Computed values

r²SCAN+rVV10//rev-vdW-DF2 run on the reaction CHNH* → HCN* + H* on Mo(111) (remark: not checked against measurements) finished: reaction energy with each species adsorbed separately = -0.80 eV
optB88-vdW//rev-vdW-DF2 run on dissociation of adsorbed SiF(CH₃)₂ into adsorbed Si(CH₃)₂ and F on Ru(0001) (remark: not checked against measurements) finished: reaction energy with each species adsorbed separately = 0.63 eV
r²SCAN+rVV10 run on amorphous SiO₂ surface bearing 4.1 OH groups per nm², reaction Ru(cymene)(chd) → Ru(cymene)* + chd (with further changes of bonds; Ru(cymene)(chd) = (1,3-cyclohexadiene)(p-cymene)ruthenium), 1.45 nm² periodic slab model (remark: not checked against measurements; one patch of a glass that a learned potential made; other bonds change too; the slab has a lower form) finished: energy of the separated products relative to the separated reactants = 1.00 eV